Simulation summary

α-cristobalite SiO2(101) with a single-silanol density of 4.9 nm⁻², band of the antisymmetric Hf-Cl stretch of Cl bonded to Hf (one mode per cell) at the reacting site after the step Sn-O-H* + HfCl4 → Sn-O-HfCl3* + HCl (earlier: SnCl4 binds at O-H and loses Cl as HCl, then H2O replaces the grafted group's Cl with OH, releasing HCl (three times)), in-plane cell area of 1.6 nm² | r2SCAN+rVV10 (remark: not checked against measurements; the product may have lower forms; less sure, as it couples to atoms that were held) | infrared intensity I⊥ (per cell, field perpendicular to the surface plane) 0.0 km/mol